In2AlP2As (space group Cm) by revTPSS (remark: doubtful: it includes the strain energy of another functional's geometry) -> E_f -0.3 eV per atom
V4Mo (space group R-3m) by HSE06 -> E_f -0.1 eV per atom
ScAsTe (space group P4/nmm) by PBEsol -> E_f -1.0 eV per atom
Ni2AgAl4 (space group R3m) by HSE06 -> E_f -0.2 eV per atom
In2CuAgTe4 (space group I-4) by PBEsol -> E_f -0.2 eV per atom
NbKSe2 (space group P63/mmc) by PBEsol -> E_f -1.0 eV per atom
C12H14Cl2P2O8 (space group P-1) by r2SCAN+D3(BJ) -> E_f -0.1 eV per atom
PdNi3PtZr (space group Cm), Cm order with 33% unlike pairs by PBEsol -> E_f -0.5 eV per atom
UZnBa2O6 (space group Fm-3m) by PBEsol -> E_f -2.8 eV per atom
Nb2MoTe6 (space group C2/m) by r2SCAN+rVV10 -> E_f -0.4 eV per atom
NbMoSe4 (space group Pmma) by rVV10 -> E_f -0.7 eV per atom
C6H18Si2Se (space group C2/c) by PET-MAD-S 1.6+D3(BJ) (machine-learned potential) -> E_f -0.2 eV per atom
Hg3ZnSe2Te2 (space group Cmm2) by PET-MAD-S 1.6+D3(BJ) (machine-learned potential) -> E_f -0.3 eV per atom
C20H10Br8O4 (space group P-1) by SevenNet-l3i5+D3(BJ) (machine-learned potential) (remark: doubtful: it relaxed to a cell whose proportions differ from the given one's by over 8%) -> E_f -0.2 eV per atom
CuGeBiSe (space group R3m) by MACE-MPA-0 (machine-learned potential) -> E_f -0.1 eV per atom
ordered Sc0.5Ga0.5N (space group R-3m) by LDA (remark: doubtful: it includes the strain energy of another functional's geometry) -> E_f -1.3 eV per atom
ZrPt2S3Se3 (space group P3m1) by rev-vdW-DF2 -> E_f -0.8 eV per atom
CePd2In (space group Fm-3m) by PBEsol -> E_f -0.6 eV per atom
SnVTi2 (space group P42/mmc) by PBEsol -> E_f -0.2 eV per atom
Sn4Ge2STe5 (space group P3m1) by HSE06 (remark: doubtful: it includes the strain energy of another functional's geometry) -> E_f -0.2 eV per atom
MnP-type WP (space group Pnma) by MS1 -> E_f -0.3 eV per atom
NbInO4 (space group C2/c) by SevenNet-0+D3(BJ) (machine-learned potential) -> E_f -2.2 eV per atom
Pb2MgCaP4 (space group I-4) by WC (remark: doubtful: it includes the strain energy of another functional's geometry) -> E_f -0.1 eV per atom
Sn3NO4F3 (space group R3) by HSE06 -> E_f -1.3 eV per atom